Computed values

Crystal; System; Theory; Remark; Result
arsenic vacancy near the interface of (110)-oriented GaAs with HfO2; depth 3.1 Å into GaAs from interface 1 (top GaAs(110)/HfO2 interface), bonded to 4 Ga; HSE06; "one site in one model; a metastable level; the defect moves or rebonds away from this site; this method missed its lab check"; "optical (vertical) defect level for charge +1 → 0, referenced to the valence band edge of GaAs 1.34 eV; E_relax after vertical transition (+1 → 0) 0.55 eV; optical (vertical) defect level for charge 0 → +1, referenced to the valence band edge of GaAs 0.09 eV; E_relax after vertical transition (0 → +1) 0.70 eV; mass-weighted distortion ΔQ (+1/0) 6.0 amu^½ Å"
P vacancy near the interface of coherently strained In0.5Ga0.5P on GaAs(001); distance into In0.5Ga0.5P from interface 1: 0.7 Å, first coordination shell of 3 Ga and 1 In; HSE06; "one site in one model; not converged with the cell's size; this method missed its lab check"; "optical (vertical) defect level for charge 0 → -1, referenced to the valence band edge of GaAs 0.98 eV; E_relax after vertical transition (0 → -1) 0.28 eV; optical (vertical) defect level for charge -1 → 0, referenced to the valence band edge of GaAs 0.45 eV; E_relax after vertical transition (-1 → 0) 0.25 eV; mass-weighted distortion ΔQ (0/-1) 3.2 amu^½ Å"
arsenic vacancy near the interface between Al2O3 and Ga-terminated GaAs(001); interface 1 (Al2O3 on the upper cation-terminated (001) face of GaAs), 4.7 Å into GaAs, bonded to 4 Ga; HSE06; "one site in one model; a metastable level; a nearby site is lower; a lower state of another sort isn't counted; this method missed its lab check"; "optical (vertical) defect level for charge +3 → +2, referenced to the valence band edge of GaAs 0.43 eV; E_relax after vertical transition (+3 → +2) 0.35 eV; optical (vertical) defect level for charge +2 → +3, referenced to the valence band edge of GaAs -0.52 eV; E_relax after vertical transition (+2 → +3) 0.59 eV; mass-weighted distortion ΔQ (+3/+2) 5.4 amu^½ Å"